DFT results

With CHGNet 0.3.0 (machine-learned potential), we obtain for θ-CuGa2 (uniaxial [110] strain of +0.5%) a strain energy per atom of 0.041 meV atom⁻¹ and a σ (uniaxial, tension positive) of 0.154 GPa. Calculations on Na2HfMoO6 (R3) (uniaxial [1-100] strain of +0.5%) with DFT-PBEsol yield a strain energy per atom of 0.146 meV atom⁻¹ and a σ (uniaxial, tension positive) of 0.974 GPa.